DFT results

reaction Ni(iPr-amd)2* → Ni(CH3CH(CH3)NC(CH2)NCH(CH3)CH3)(iPr-amd)* + H* on Ni/Si-terminated NiSi(111) precovered with 3.9 Cl per nm², 1.54 nm² cell, iPr-amd: N,N'-diisopropylacetamidinate
functional: harmonic transition-state theory on optB88-vdW//rev-vdW-DF2
remark: the same calculation in rev-vdW-DF2 missed its lab check on clean surfaces' barriers; the saddle has no imaginary mode on a rigid slab; the surface itself rearranges; the layer rearranges into a higher form than its reference, and a lower one may exist; the search may have missed a lower arrangement of the layer; may be too fast, as any rise to the separated fragments isn't counted
log10 of the reaction probability per collision from the gas (300 °C, if the layer doesn't block it): -1.2

NH₃* → NH₂* + H* on Ru(101̄5) with 2.4 nm⁻² of preadsorbed N,N'-dimethylacetamidinate, 1.69 nm² cell, Me-amd: N,N'-dimethylacetamidinate
functional: harmonic transition-state theory on RPBE//rev-vdW-DF2
remark: any barrier to entering the layer is left out
log10 of the reaction probability per collision from the gas (300 °C, if the layer doesn't block it): -11.7

reaction Cu(Me-amd)* → Cu* + Me-amd* on Al-terminated θ-CuAl2(001) precovered with 6.2 C2H5 per nm², 1.46 nm² cell, Me-amd: N,N'-dimethylacetamidinate
functional: harmonic transition-state theory on optB88-vdW//rev-vdW-DF2
remark: the same calculation in rev-vdW-DF2 missed its lab check on clean surfaces' barriers; the layer has a lower arrangement that the search missed; the barrier may be far too high, as the path may not begin at the reactant's lowest pose; the saddle has no imaginary mode on a rigid slab; the surface itself rearranges; may be too fast, as any rise to the separated fragments isn't counted
log10 of the reaction probability per collision from the gas (300 °C, if the layer doesn't block it): 0.0

reaction Ru(EtCp)2* → Ru(cyclo[C(CHCH3)CHCHCHCH])(EtCp)* + H* on Al-terminated RuAl(100) precovered with 22.3 Ru per nm², slab cell with a surface area of 1.61 nm²
functional: harmonic transition-state theory on rev-vdW-DF2
remark: this method missed its lab check on clean surfaces' barriers; the search may have missed a lower arrangement of the layer; may be too fast, as any rise to the separated fragments isn't counted
log10 of the reaction probability per collision from the gas (300 °C): 0.0

the reaction SiH4* → SiH3* + H* on Ir(211) precovered with 1.6 acac per nm², 1.82 nm² cell, acac: acetylacetonate
functional: harmonic transition-state theory on optB88-vdW//rev-vdW-DF2
remark: the same calculation in rev-vdW-DF2 missed its lab check on clean surfaces' barriers; the layer has a lower arrangement that the search missed; counts from the reactant's rearranged layer; the search may have missed a lower arrangement of the layer; the saddle is mainly another motion than the bond's breaking; further bonds break past the saddle
log10 of the reaction probability per collision from the gas (300 °C, if the layer doesn't block it): -4.4

the reaction Co(CO)3(NO)* → Co(CO)2(NO)* + CO* on Al/Co-terminated CoAl(110) precovered with 2.2 CH3CH(CH2)CH3 per nm², 0.91 nm² cell
functional: harmonic transition-state theory on optB88-vdW//rev-vdW-DF2
remark: the same calculation in rev-vdW-DF2 missed its lab check on clean surfaces' barriers; any barrier to entering the layer is left out; the saddle is mainly another motion than the bond's breaking; may be too fast, as any rise to the separated fragments isn't counted
log10 of the reaction probability per collision from the gas (300 °C, if the layer doesn't block it): 0.0

reaction Si2Cl6* → SiCl2SiCl3* + Cl* on Si-terminated IrSi(011) (axes b < a < c) precovered with 2.5 CH2CHCH2 per nm², slab cell with a surface area of 1.57 nm²
functional: harmonic transition-state theory on RPBE//rev-vdW-DF2
remark: the barrier may be too high, as the path starts above the reactants' lowest state; may be too fast, as any rise to the separated fragments isn't counted
log10 of the reaction probability per collision from the gas (300 °C, if the layer doesn't block it): -24.6

reaction Ni(dmap)2* → Ni(CH3N(CH3)CH2C(CH3)O)(dmap)* + H* on Al/Ni-terminated NiAl(110) precovered with 2.4 CH3 per nm², 1.64 nm² cell, dmap: 1-dimethylamino-2-propoxide
functional: harmonic transition-state theory on rev-vdW-DF2
remark: this method missed its lab check on clean surfaces' barriers; any barrier to entering the layer is left out; may be too fast, as any rise to the separated fragments isn't counted
log10 of the reaction probability per collision from the gas (300 °C, if the layer doesn't block it): 0.0

SiH₃CH₃* dissociation to SiH₂CH₃* + H* on the (111) face of Si-terminated CoSi₂ carrying 0.7 diisopropyl-diazabutadiene per nm², 1.49 nm² cell, iPr-dad: 1,4-diisopropyl-1,4-diazabutadiene
functional: harmonic transition-state theory on r²SCAN+rVV10//rev-vdW-DF2
remark: the same calculation in rev-vdW-DF2 missed its lab check on clean surfaces' barriers; any barrier to entering the layer is left out; DFT didn't follow the whole path; an earlier saddle may be higher
log10 of the reaction probability per collision from the gas (300 °C, if the layer doesn't block it): 0.0

the reaction AlI3* → AlI2* + I* on Al/Ir-terminated IrAl(110) precovered with 4.9 I per nm², 1.02 nm² cell
functional: harmonic transition-state theory on rev-vdW-DF2
remark: this method missed its lab check on clean surfaces' barriers; any barrier to entering the layer is left out; may be too fast, as any rise to the separated fragments isn't counted
log10 of the reaction probability per collision from the gas (300 °C, if the layer doesn't block it): -1.5

the reaction Rh(cod)(Cp)* → Rh(cod)* + (Cp)* on Rh(111) precovered with 5.7 NH per nm², 1.57 nm² cell, cod: 1,5-cyclooctadiene
functional: harmonic transition-state theory on RPBE//rev-vdW-DF2
remark: the barrier may be too high, as the path starts above the reactants' lowest state; a lower path may have been missed; may be too fast, as any rise to the separated fragments isn't counted
log10 of the reaction probability per collision from the gas (300 °C, if the layer doesn't block it): -34.4

PtF₆* scission to PtF₅* + F* on Si-terminated PtSi (011) (axis convention b < a < c) precovered by 2.5 H nm⁻², slab cell with a surface area of 1.58 nm²
functional: harmonic transition-state theory on RPBE//rev-vdW-DF2
remark: any barrier to entering the layer is left out; may be too fast, as any rise to the separated fragments isn't counted; further bonds break past the saddle
log10 of the reaction probability per collision from the gas (300 °C, if the layer doesn't block it): 0.0

reaction Al(C2H5)2(EtCp)* → Al(C2H5)(EtCp)* + C2H5* on Al-terminated Ni2Al3(10-11)
functional: harmonic transition-state theory on rev-vdW-DF2
remark: this method missed its lab check on barriers
log10 of the reaction probability per collision from the gas (300 °C): 0.0

SiF₄* → SiF₃* + F* step on Mo₃Si(110) with Si termination and 14.8 F per nm² preadsorbed, slab cell with a surface area of 1.35 nm²
functional: harmonic transition-state theory on rev-vdW-DF2
remark: this method missed its lab check on clean surfaces' barriers; the layer has a lower arrangement that the search missed; the barrier may be too high, as the path starts above the reactants' lowest state; the surface itself rearranges; counts from the reactant's rearranged layer; the top may be too high, as its layer is in a higher form than the reactant's; may include a further rebuilding of the surface
log10 of the reaction probability per collision from the gas (300 °C, if the layer doesn't block it): -25.0

Si₃H₈* → SiH₃SiHSiH₃* + H* on Ru/Si-terminated RuSi(110) (CsCl-type) with 7.2 Cl per nm² already adsorbed, slab cell with a surface area of 0.97 nm²
functional: harmonic transition-state theory on RPBE//rev-vdW-DF2
remark: the barrier may be too high, as the path starts above the reactants' lowest state; the surface itself rearranges; any barrier to entering the layer is left out
log10 of the reaction probability per collision from the gas (300 °C, if the layer doesn't block it): -13.4

reaction SiHCl₃* → SiHCl₂* + Cl* on Si-terminated NbSi₂(101̄2) precovered with 3.9 CH₃O per nm², slab cell with a surface area of 1.53 nm²
functional: harmonic transition-state theory on RPBE//rev-vdW-DF2
remark: the path may rise further; only an estimate, as no saddle converged; may be too fast, as any rise to the separated fragments isn't counted
log10 of the reaction probability per collision from the gas (300 °C, if the layer doesn't block it): -12.4

the reaction SiH2I2* → SiH2I* + I* on Si-terminated C54-TiSi2(111) precovered with 15.4 F per nm², 1.36 nm² cell
functional: harmonic transition-state theory on rev-vdW-DF2
remark: this method missed its lab check on clean surfaces' barriers; the layer has a lower arrangement that the search missed; the surface itself rearranges; counts from the reactant's rearranged layer; the top may be too high, as its layer is in a higher form than the reactant's; may include a further rebuilding of the surface
log10 of the reaction probability per collision from the gas (300 °C, if the layer doesn't block it): -22.3

elementary step H₂* → 2 H* on the Al-terminated (110) surface of Al₃Ta bearing 10.0 preadsorbed C per nm², slab cell with a surface area of 1.4 nm²
functional: harmonic transition-state theory on optB88-vdW//rev-vdW-DF2
remark: the same calculation in rev-vdW-DF2 missed its lab check on clean surfaces' barriers; the surface itself rearranges; counts from the reactant's rearranged layer; may include a further rebuilding of the surface; a lower path may have been missed
log10 of the reaction probability per collision from the gas (300 °C, if the layer doesn't block it): -4.9

transfer of a N(CH₃)₂ ligand from adsorbed Mo((CH₃)₃CN)2(N(CH₃)₂)2 to the Mo(321) surface, giving Mo((CH₃)₃CN)2(N(CH₃)₂)* + N(CH₃)₂*, with 7.8 O atoms per nm² already adsorbed, slab cell with a surface area of 1.67 nm²
functional: harmonic transition-state theory on RPBE//rev-vdW-DF2
remark: the layer rearranges into a higher form than its reference, and a lower one may exist; may be too fast, as any rise to the separated fragments isn't counted
log10 of the reaction probability per collision from the gas (300 °C, if the layer doesn't block it): -29.3

decomposition of AlI₃* to AlI₂* + I* over aluminum-terminated Al₃Ti(110) with preadsorbed bromine (8.6 atoms/nm²), slab cell with a surface area of 1.4 nm²
functional: harmonic transition-state theory on optB88-vdW//rev-vdW-DF2
remark: the same calculation in rev-vdW-DF2 missed its lab check on clean surfaces' barriers; the layer has a lower arrangement that the search missed; the surface itself rearranges; counts from the reactant's rearranged layer; the top may be too high, as its layer is in a higher form than the reactant's; may include a further rebuilding of the surface; may be too fast, as any rise to the separated fragments isn't counted
log10 of the reaction probability per collision from the gas (300 °C, if the layer doesn't block it): -12.0

SiH₂I₂* → SiHI₂* + H* on I-precovered Co/Si-terminated CoSi(100) (5.1 I/nm²), slab cell with a surface area of 1.17 nm²
functional: harmonic transition-state theory on optB88-vdW//rev-vdW-DF2
remark: the same calculation in rev-vdW-DF2 missed its lab check on clean surfaces' barriers; the layer rearranges into a higher form than its reference, and a lower one may exist; the search may have missed a lower arrangement of the layer; any barrier to entering the layer is left out
log10 of the reaction probability per collision from the gas (300 °C, if the layer doesn't block it): -4.8

Ni(PF₃)₄* → Ni(PF₃)₃* + PF₃* on Si-terminated NiSi₂(111)
functional: harmonic transition-state theory on optB88-vdW//rev-vdW-DF2
remark: the same calculation in rev-vdW-DF2 missed its lab check on barriers; only an estimate, as no saddle converged
log10 of the reaction probability per collision from the gas (300 °C): -9.0

reaction Sc(acac)3* → Sc(CH3C(O)CHC(CH2)O)(acac)2* + H* on Al/Sc-terminated Al3Sc(111) precovered with 10.3 Sc per nm², 2.03 nm² cell, acac: acetylacetonate
functional: harmonic transition-state theory on RPBE//rev-vdW-DF2
remark: the surface itself rearranges; may be too fast, as any rise to the separated fragments isn't counted
log10 of the reaction probability per collision from the gas (300 °C): 0.0

dissociation of adsorbed SiHCl₃ into adsorbed SiCl₃ and H on Mo-covered, Si-terminated tetragonal MoSi₂(112) (19.4 Mo nm⁻²), slab cell with a surface area of 1.24 nm²
functional: harmonic transition-state theory on optB88-vdW//rev-vdW-DF2
remark: the same calculation in rev-vdW-DF2 missed its lab check on clean surfaces' barriers; the path may rise further; only an estimate, as no saddle converged; may be too fast, as any rise to the separated fragments isn't counted; further bonds break past the saddle
log10 of the reaction probability per collision from the gas (300 °C): 0.0